Computed values

tetragonal Cd1 S2 Sn1 (No. 99) (P = 1 GPa) was studied in rev-vdW-DF2, where its volume change equals -4.062 %.
tetragonal Ba1 O6 Sr1 Zr2 (No. 123) (P = 3 GPa) was studied in LDA, where its volume change equals -1.623 %.
Within PBEsol, tetragonal Hf1 O6 Ru1 Sn2 (No. 123) (P = 16 GPa) is found to have a volume change of -6.978 %.
AgIn2 (R3m) (at 1 GPa) was studied in PBE, where its volume change equals -2.234 %.